* Sr2PbO3 (Immm, no. 71): hybrid DFT (HSE06) calculated least direct gap 3.11 eV
* Ca3TeO6 (P21/c): DFT (r2SCAN) volume 13.0 Å³ per atom
* TiAu4 (I4/m, no. 87): DFT (LDA) depth of absorption at 30.4 nm by TDDFT 7.1 nm, depth of absorption at 58.4 nm by TDDFT 5.5 nm, reflectance at 30.4 nm by TDDFT 3.3 %, reflectance at 58.4 nm by TDDFT 16.6 %
* ordered PbZr0.5Ti0.5O3 (R3m, no. 160): hybrid DFT (HSE06) calculated least direct gap 3.94 eV, density 8.03 g/cm³, energy above competing phases 42 meV/atom